Simulation summary

| compound | space group | system | theory | result |
|---|---|---|---|---|
| Pd3Au2AgSn6 | C2/m | - | HSE06 | D(E) averaged from about 0.4 eV below to about 0.4 eV above EF 0.281 states/eV per atom |
| Ca2LaAl9 | C2/m | neutral Ca vacancy, 36-atom cell | r²SCAN | mean outward relaxation of the nearest neighbours around the defect -0.023 Å; maximum displacement of a host atom from its unrelaxed position 0.153 Å |